Calculations on AuIr₄La₂Sn₃ (space group P4̄m2) with r²SCAN yield a DOS at E_F of 0.52 per eV per atom.
With r2SCAN+U, we obtain for CuO₁₂Ru₃Sr₄ (space group I4/mmm) a DOS at E_F of 0.059 per eV per atom.